Crystal  Case  Method  Remark  Nearest N neighbour distance from the Nb solute [Å]  Nearest Mo neighbour distance from the Nb solute [Å]  Nearest Al neighbour distance from the Nb solute [Å]  Bader partial charge of the Nb impurity atom [e]  Local magnetic moment of the Nb solute from Hirshfeld analysis [μ_B]  Voronoi atomic volume of segregated Nb [Å^3]
Nb at the coincidence boundary between Mo (110) and hexagonal wurtzite AlN (0001̄) terminated by N  most energetically favourable site, 1 impurity atom per 0.84 nm², cell matching 6:5, misorientation 19.5°, strain on AlN 1.4%/-0.6%  r2SCAN meta-GGA  an idealized interface, with no sites tried inside the AlN  2.27  2.68  2.87  0.93  0.00  15.1